elemental iron (Fe) (Fd-3m, #227) by PBE (remark: doubtful) -> density of electronic states g(E) within roughly 0.2 eV on either side of the Fermi level 0.921 states/eV per atom
fluorite-type strontium dichloride (Fm-3m, #225), (001) biaxial strain, ε = -1% by CHGNet 0.3.0 (machine-learned potential) -> energy relative to the unstrained structure 1.208 meV atom⁻¹, avg. in-plane stress (+ = tension) -0.670 GPa